Computed values

Compound; Space group; Case; Functional; Remark; Substitution energy E_sub [eV]
Mg3Rh2PdIn3; No. 189; Cu_Rh defect, 1 in 6; PET-OMat-S (machine-learned potential); -; 1.01
SbTe; No. 164; Mo_Sb defect (site 1 of 3), 1 in 18; r2SCAN+D3(BJ); doubtful; 0.50
Y2CrMoCSi2; No. 8; W_Cr defect, 1 in 4; r2SCAN+rVV10; doubtful: it includes the strain energy of another functional's geometry; -0.14
Y6ZnGeN8; P-42m; Si substituting for Ge, 1 in 4; PET-OMAD-S (machine-learned potential); -; -1.89
GaAl2P3; No. 156; B_Ga defect (site 2 of 2), 1 in 8; OFR2; doubtful: it includes the strain energy of another functional's geometry; 1.39
Cu2TlInS4; I-4; Sn substituting for Tl, 1 in 4; HSE06; doubtful: it includes the strain energy of another functional's geometry; 0.33
GeCu2O4; C2/c; Ti substituting for Ge, 1 in 4; LDA; doubtful: it includes the strain energy of another functional's geometry; -3.92
Ru4GeSi3; No. 123; In_Ge defect, 1 in 4; r2SCAN+SOC; doubtful; 0.81
HfTi7N8; No. 12; Mo_Ti defect (site 4 of 4), 1 in 21; GGA-PBEsol; doubtful; 2.95
In4PAsSb2; P3m1; Te substituting for As, 1 in 4; MACE-MPA-0+D3(BJ) (machine-learned potential); -; 0.01
B2 RuAl; Pm-3m; Co substituting for Ru, 1 in 16; GGA-PBEsol; -; 0.09
CsNa2H3; Immm; Ca substituting for Na, 1 in 18; r²SCAN; -; 0.60